Calculated properties

As [Pm-3m]; PBE+rVV10L; DOS within ~0.2 eV of EF 0.435 states/eV per atom; average Fermi velocity 15.84 10⁵ m/s; GH 39.08 GPa; VRH Young's modulus 101.4 GPa; second-order elastic constant C11 189.1 GPa; second-order elastic constant C12 30.94 GPa; vs measured: As (R-3m): Young's modulus 75.8 GPa
CoPdSi2 [P2_1/m], on the lattice of PtPdSi2; DFT-PBE; DOS within ~0.2 eV of EF 0.418 states/eV per atom
In4NPAs2 [R3m], -4.5% uniaxial strain along [0001], other dimensions held; DFT (LDA); DOS within ~0.2 eV of EF 0.079 states/eV per atom; energy difference ΔE with respect to the unstrained lattice 21.22 meV atom⁻¹; uniaxial stress (tension positive) -6.540 GPa
NiAg2Al3 [P4/mmm], -0.75% biaxial strain in the (001) plane; DFT-PBE; DOS within ~0.2 eV of EF 0.309 states/eV per atom; energy difference ΔE with respect to the unstrained lattice 0.265 meV atom⁻¹; average in-plane stress (tensile positive) -0.262 GPa
AlB2-type TaB2 [P6/mmm]; WC; DOS within ~0.2 eV of EF 0.330 states/eV per atom; average Fermi velocity 8.841 10⁵ m/s
HfTaCN [P3m1]; PW91; DOS within ~0.2 eV of EF 0.199 states/eV per atom; average Fermi velocity 4.841 10⁵ m/s
Sc2YN3 [P-3m1]; PW91; DOS within ~0.2 eV of EF 0.023 states/eV per atom
CoCu [P-6m2]; DFT-r2SCAN; DOS within ~0.2 eV of EF 0.537 states/eV per atom; average Fermi velocity 5.236 10⁵ m/s; spin polarization around the Fermi energy -46.82 %; largest single-site spin moment (m_max) 1.840 μB
CdCuO2 [P3m1]; DFT (LDA); DOS within ~0.2 eV of EF 0.733 states/eV per atom; largest single-site spin moment (m_max) 0.002 μB
ordered Si0.5Ge0.5 [P6_3/mmc]; GFN1-xTB (tight binding); DOS within ~0.2 eV of EF 0.493 states/eV per atom; average Fermi velocity 6.287 10⁵ m/s; GH 34.34 GPa; VRH Young's modulus 92.83 GPa; relative energy vs. the Imm2 polymorph 376.9 meV atom⁻¹
WC-type TaN, +1.5% biaxial strain in the (0001) plane; DFT (LDA); DOS within ~0.2 eV of EF 0.044 states/eV per atom; energy difference ΔE with respect to the unstrained lattice 12.23 meV atom⁻¹; average in-plane stress (tensile positive) 12.23 GPa
IrNiGe2 [Pmn2_1], +2% biaxial strain in the (001) plane; DFT-PBEsol; DOS within ~0.2 eV of EF 0.222 states/eV per atom; energy difference ΔE with respect to the unstrained lattice 9.366 meV atom⁻¹; average in-plane stress (tensile positive) 5.107 GPa
ThRu2Ge2 [I4/mmm]; rev-vdW-DF2; DOS within ~0.2 eV of EF 0.480 states/eV per atom
LiMg2Pt [Fm-3m], +1% biaxial strain in the (001) plane, other dimensions held; DFT-PBEsol; DOS within ~0.2 eV of EF 0.370 states/eV per atom; average Fermi velocity 8.072 10⁵ m/s; energy difference ΔE with respect to the unstrained lattice 1.422 meV atom⁻¹; average in-plane stress (tensile positive) 1.555 GPa
Zr2TiN [P63/mmc]; DFT-PBEsol; DOS within ~0.2 eV of EF 0.901 states/eV per atom
1T-PtTe2; DFT (LDA); DOS within ~0.2 eV of EF 0.426 states/eV per atom; average Fermi velocity 6.070 10⁵ m/s
bcc Au; vdW-DF-cx; DOS within ~0.2 eV of EF 0.283 states/eV per atom; average Fermi velocity 14.04 10⁵ m/s
TiSSe, free-standing 2D crystal; DFT (LDA); DOS within ~0.2 eV of EF 0.285 states/eV per atom; mean in-plane stiffness (2D Young's modulus) 68.02 N/m
antiperovskite Sc3AlC; AM05+SOC; DOS within ~0.2 eV of EF 0.231 states/eV per atom
Ta2NbW2C5 [R-3m], at 10 GPa; PBE+rVV10L; DOS within ~0.2 eV of EF 0.321 states/eV per atom
In2O [Pn-3m], at 2 GPa; revTPSS; DOS within ~0.2 eV of EF 0.495 states/eV per atom
1T-TaSe2, +1% biaxial strain in the (0001) plane; optB88-vdW; DOS within ~0.2 eV of EF 0.628 states/eV per atom; average Fermi velocity 4.364 10⁵ m/s; energy difference ΔE with respect to the unstrained lattice 2.444 meV atom⁻¹; average in-plane stress (tensile positive) 1.420 GPa
NbTaCSi [R3m], at 10 GPa; DFT-r2SCAN; DOS within ~0.2 eV of EF 0.619 states/eV per atom; average Fermi velocity 5.198 10⁵ m/s
Mg2AuAg [Fm-3m], +3% biaxial strain in the (111) plane, other dimensions held; DFT-PBE; DOS within ~0.2 eV of EF 0.291 states/eV per atom; average Fermi velocity 12.22 10⁵ m/s; average in-plane stress (tensile positive) 4.456 GPa